Computed values

crystal  symmetry  system  method  remark  result
single-silanol-terminated (101) surface of α-cristobalite SiO2 with a hydroxyl density of 4.9 nm⁻²  -  etch step (*CH2)(*O)2SiF + HF(g) + H2O(g) → (*CH2)(*O)SiF2 + *OH + H2O(g) (HF breaking the Si-O back bond, with H2O as the proton's relay; CH2 in place of one of the site's O neighbours), periodic slab with a lateral area of 1.63 nm²  HSE06-D3(BJ)//r2SCAN+rVV10  not checked against measurements  co-adsorption energy of both molecules before reaction (negative if bound) -1.26 eV; reaction energy (from the separated reactants to the separated products) 0.27 eV; reaction energy (from the separated reactants to the separated products, at the best site found) -0.29 eV; reaction energy (from the separated reactants to the adsorbed products, before desorption) -0.21 eV
gas-phase ion-pair formation e⁻ + RhCp(thf) → RhCp⁻ + THF⁺ + e⁻  -  thf: tetrahydrofuran  r2SCAN-D4//ωB97X-D3(BJ)  not checked against measurements  thermochemical threshold energy at 0 K 9.03 eV
Cu_S in free-standing monolayer 2H-WS2  -  -  HSE  such values missed their lab check  transition level above valence band (+1/0) 0.82 eV; transition level below conduction band (+1/0) 1.54 eV; transition level relative to the vacuum level (+1/0) -5.30 eV; transition level above valence band (0/-1) 1.90 eV; transition level below conduction band (0/-1) 0.46 eV; transition level relative to the vacuum level (0/-1) -4.21 eV
clean (2 × 1) Si(001) surface  -  band of the Si-H stretch of SiH2 bonded to C and Si (2 modes per cell) at the reacting site after the step SiH3CH3(g) → SiH2CH3* + H* (at the two atoms of one dimer (bare Si and bare Si)), lateral cell size 2.4 nm²  r2SCAN+rVV10  not checked against measurements; this method's intensities are noisy on Si and Ge, and weak ones by twofold or more; the product may have lower forms  infrared intensity (per cell, field normal to the surface) 16 km/mol
HfO2  P2_1/c, no. 14  baddeleyite, a < b < c, β = 100°, uniaxial strain perpendicular to (100), transverse lattice vectors fixed  GGA-PBEsol  past the first instability in r2SCAN  true tensile stress (at 10.5% tensile strain) 31.6 GPa; true tensile stress (at 11.6% tensile strain) 33.3 GPa; true tensile stress (at 12% tensile strain) 33.1 GPa; true tensile stress (at 12.4% tensile strain) 32.5 GPa; true tensile stress (at 12.8% tensile strain) 20.1 GPa; true tensile stress (at 13.5% tensile strain) 21.1 GPa
short-circuited Fe(001)/BaTiO3(001)/Fe(001) capacitor with a tetragonal P4mm film  -  17 cation layers, TiO2-terminated, bcc Fe strained to match the film, abrupt interfaces, single domain  RPBE on r2SCAN+rVV10 geometries  not checked against measurements; carriers spilled into the film in r2SCAN+rVV10, so barriers and fields reflect a pinned band edge, not the interface  out-of-plane electric field in the film (negative if it opposes the polarization) -0.9 MV/cm
InGaZnO4 (amorphous, low density, 5.53 g/cm³)  -  O atom (neighbours Zn at 1.98 Å (which has 3 O), Zn at 2.04 Å (4 O), In at 2.13 Å (6 O), In at 2.14 Å (5 O); 2.67 Å from the defect) at an O vacancy holding one H (charge +1; as H on metal; the missing O was bonded to 2 In, 1 Ga and 1 Zn; nearest metals Ga at 1.7 Å, Zn at 2.0 Å, In at 2.6 Å, In at 2.9 Å and Ga at 3.2 Å)  HSE06 ΔSCF on r2SCAN geometries  not checked against measurements; a learned potential made the glass; without the cell's charged background, about 0.2 eV higher per unit of positive charge  core-level O 1s binding-energy shift (relative to its element's mean in the defect-free film) 0.23 eV
zinc- and titanium-codoped wurtzite AlN, with 8.33% and 8.33% of cation sites occupied, respectively  -  (0001) film, equibiaxial strain +2%, one SQS realization, cell contents Al40Zn4Ti4N48  LDA  not checked against measurements  static permittivity perpendicular to c (at fixed strain) 9.50; static permittivity along c (at fixed strain) 13.08
wurtzite GaN with Zn on 8.33% of the cation sites and O on 8.33% of the anion sites  -  stress-free, one quasi-random Ga44Zn4N44O4 cell  r²SCAN  not checked against measurements  static permittivity perpendicular to c (at fixed strain) 9.72; static permittivity along c (at fixed strain) 10.78
Mo(110) (clean surface)  -  tricarbonyl(cycloheptatriene)molybdenum adsorbed on a full inhibitor layer of bis(dimethylamino)dimethylsilane (bound by SiMe2(NMe2)2 → SiC6H17N2* + ½ H2; 2.0 per nm²), less one molecule per cell,, surface cell area 1.54 nm², p = 10 Pa  transition-state theory on rev-vdW-DF2//r2SCAN+rVV10  not checked against measurements; the adsorbed molecule has taken so much charge that it has all but reacted; with estimated vibrations  log10 of the equilibrium fractional coverage by the intact molecule, ignoring reactions (250 °C) 0.0
RuAl (CsCl structure) Σ3 (111)[1-10] STGB containing P substituted for Ru  -  areal solute density 1.62 atoms/nm²  GGA-PBEsol  not checked against measurements  segregation energy from the same sort of site in bulk RuAl (negative if bound) (most stable site) -1.81 eV
InAs  -  W_i defect  HSE  this charge state isn't settled  distance from the W atom to its nearest neighbour, As (charge +3) 2.52 Å
gas-phase bond fission of AlCl3 yielding AlCl2 + Cl  -  -  r2SCAN-D4//ωB97X-D3(BJ)  not checked against measurements  bond dissociation energy at 0 K 4.86 eV
CO2 on a NiSi(010) surface terminated by both Ni and Si atoms (indexed with b < a < c)  -  -  detailed balance with unit sticking on r2SCAN+rVV10//rev-vdW-DF2  the same calculation in rev-vdW-DF2 missed its lab check on binding energies  log10 of the desorption rate constant in s⁻¹ (200 °C) 2.3; log10 of the desorption rate constant in s⁻¹ (300 °C) 4.7; log10 of the desorption rate constant in s⁻¹ (400 °C) 6.3
amorphous In-Ga oxide (In:Ga = 1:5)  -  O atom (bonded to 2 In and 2 Ga; 2.69 Å from the defect) at interstitial H (charge -1; as H on metal; nearest metals Ga at 1.7 Å, In at 2.3 Å, Ga at 2.5 Å, In at 2.8 Å and In at 3.1 Å)  r²SCAN  such values missed their lab check; a learned potential made the glass; usually not the lowest form at this charge  quadrupole coupling C_Q of ¹⁷O 3.52 MHz; field-gradient asymmetry η 0.45
o-HfO2(100) on a-SiO2  -  O atom (bonded to 1 Si at 1.62 Å and 1 Hf at 2.02 Å with an angle of 164°; at the interface) in a stack  r2SCAN ΔSCF on HSE06 geometries  atoms' shifts narrowly missed their lab check; one small model of the interface  core-level O 1s binding-energy shift (relative to the mean line inside the orthorhombic HfO2) 0.39 eV